Computed values

r²SCAN gives Ta substituting for Nb in HfNbCuSi2 [C2/m] (1 in 6) an electronic DOS in a window of about ±0.4 eV centered on the Fermi energy of 0.252 states/eV per atom. r²SCAN predicts that a neutral cobalt monovacancy (V$_{\mathrm{Co}}$) in Sn$_2$AgAuCo [P3m1, trigonal] (30 atoms/cell) (remark: doubtful) has an electronic DOS in a window of about ±0.4 eV centered on the Fermi energy of 0.447 states/eV per atom, a DOS spin polarization near E$_F$ of -10.93 %, a M$_{tot}$ per cell of 1.484 μ_B and a maximum site-projected spin moment of 1.044 μ_B. GGA-PBEsol predicts that Ag substituting for Zn (next to 2 Pd and 10 Zn) in PdZn8 [I4/mmm] (1 in 24) has an electronic DOS in a window of about ±0.4 eV centered on the Fermi energy of 0.243 states/eV per atom. GGA-PBEsol gives In3S4 [P-1] an electronic DOS in a window of about ±0.4 eV centered on the Fermi energy of 0.202 states/eV per atom.